First-principles data

RPBE run on the Σ19 (532)[-111] symmetric tilt grain boundary in CsCl-type NiAl (remark: not checked against measurements; may depend on the cell's size) finished: grain boundary energy = 0.871 J/m²
DFT-r2SCAN run on amorphous Ga2O3, O atom (bonded to 3 Ga; 3.18 Å from the defect) at interstitial H (charge -1; as H on metal; nearest metals Ga at 1.6 Å, Ga at 2.2 Å, Ga at 2.5 Å, Ga at 2.6 Å and Ga at 3.2 Å) (remark: not checked against measurements; a learned potential made the glass; usually not the lowest form at this charge; includes a lasting rearrangement of the glass; without the cell's charged background, about 0.2 eV higher per unit of positive charge; with the core hole its sign may differ) finished: initial-state O 1s binding-energy shift (relative to its element's mean in the defect-free film) = 0.13 eV, initial-state O 1s binding-energy shift (relative to the same atom without the defect) = -0.06 eV
harmonic transition-state theory on optB88-vdW//rev-vdW-DF2 run on *Co(CH2CHCH2)(CO)3 + *H → *Co(CO)3 + *CH3CHCH2 on the mixed Co/Si-terminated CoSi(100) surface (remark: the same calculation in rev-vdW-DF2 missed its lab check on barriers; the saddle is only one stage's, and another may be higher; DFT didn't follow the whole path) finished: log10 of the forward rate constant in s⁻¹ (200 °C, per site at unit coverages) = 5.7, log10 of the forward rate constant in s⁻¹ (300 °C, per site at unit coverages) = 7.2, log10 of the forward rate constant in s⁻¹ (400 °C, per site at unit coverages) = 8.2, log10 of the backward rate constant in s⁻¹ (300 °C, per site at unit coverages) = -9.3
DFT-r2SCAN run on B-Ta2O5, interstitial K atom finished: distance from the K atom to its nearest neighbour, O (charge +1) = 2.22 Å, distance from the K atom to its nearest neighbour, O (charge 0) = 2.23 Å
LC-ωPBE-D3(BJ)/SMD//B3LYP-D4 run on the aqueous cleavage of the P-O bond of PO(OH)2-OSi(OH)3 (a cluster model of phosphosilicate glass) by F⁻, 3 further explicit waters, etchant at 1 mol/L, associative path (remark: this method missed its lab check; the change with temperature is unreliable) finished: log10 of the Eyring rate per bond in s⁻¹ (80 °C, 1 mol/L of etchant) = -4.4
optB88-vdW//rev-vdW-DF2 run on CH3CH2CHC(a) → CH2CH2CHC(a) + H(a) on the Rh(211) facet (remark: not checked against measurements) finished: reaction energy (each species adsorbed separately) = -0.03 eV
RPBE run on Nb (No. 229), interstitial Cl atom (remark: not checked against measurements) finished: formation energy relative to that of Cl's most stable site = 0.00 eV
optB88-vdW//rev-vdW-DF2 run on CH3C adsorbed on Cu(111), 0.9 nm² cell finished: mean formation energy per adsorbate (1.1 per nm², against CH4(g) and H2(g)) = 2.85 eV, mean formation energy per adsorbate (2.2 per nm², against CH4(g) and H2(g)) = 2.82 eV, mean formation energy per adsorbate (3.3 per nm², against CH4(g) and H2(g)) = 2.81 eV, mean formation energy per adsorbate (4.4 per nm², against CH4(g) and H2(g)) = 2.78 eV, mean formation energy per adsorbate (5.5 per nm², against CH4(g) and H2(g)) = 2.85 eV, mean formation energy per adsorbate (6.7 per nm², against CH4(g) and H2(g)) = 2.91 eV
HSE06 on r2SCAN+rVV10 geometries run on Pca2_1 ZrO2:Ta with 12.5% Ta and 3.12% charge-compensating vacancies, both on the cation sublattice, stress-free, one quasi-random Zr27Ta4O64 cell, lowest unconstrained path found for polarization reversal in 32 formula units (remark: not checked against measurements) finished: switching barrier = 23.1 meV per formula unit
DFT-HSE06 run on diamond cubic Si (No. 227), complex of an interstitial N atom and As at a substitutional site, charge +1, spin 1/2, about C1 symmetry, nucleus: Si with 4 Si at 2.36 to 2.45 Å, 5.67 Å from the atom with the most spin (remark: this charge is never the stable one) finished: net spin on the atom (in its Voronoi cell) = 0.063 electrons, net s spin on the atom (in its PAW sphere) = 0.010 electrons, net p spin on the atom (in its PAW sphere) = 0.022 electrons
PBE0-D3(BJ) run on gaseous GaMe2Cl finished: Ga-C distance (centre to ligand) = 1.942 Å, Ga-Cl distance (centre to ligand) = 2.169 Å, intrinsic atomic orbital charge on the central Ga = 0.92 e, Bader charge on the central Ga = 1.39 e
r2SCAN-D4//ωB97X-D3(BJ) run on gas-phase reaction MoOCl4 + Si(OCH3)(OSiH3)3 → MoO(OSi(OSiH3)3)Cl3 + CH3Cl, second reactant: a molecular model of a methoxy group; surface modeled: silica (remark: not checked against measurements) finished: activation enthalpy at 298 K (from separated reactants, singlet path) = 169.7 kJ/mol